Calculated properties

* tetragonal Ta$_{2}$Si (space group I4/mcm), substrate-free layer, 0.73 nm thick, parallel to the (110) plane, 7 atomic layers, both faces Ta-terminated and cut 0.75 Å above the next Si layer, 300 K, current along [001]: PBEsol on rescaled r2SCAN geometries (remark: not checked against measurements) ballistic conductance per unit width G/W 5.70 G₀/nm, ballistic electrical conductance divided by cross-section area 0.610 ×10¹⁵ S/m², ballistic conductance per unit area normalised by its bulk value 1.22, CRTA conductivity divided by the bulk value at identical τ 1.17
* PtAl2 (space group Fm-3m), free-standing 0.79 nm thick (100) film, 5 atomic layers, both faces Al-terminated, 300 K, current along [011]: DFT (r2SCAN) (remark: not checked against measurements) ballistic conductance per unit width G/W 7.41 G₀/nm, ballistic electrical conductance divided by cross-section area 0.730 ×10¹⁵ S/m², ballistic conductance per unit area normalised by its bulk value 0.820, CRTA conductivity divided by the bulk value at identical τ 0.768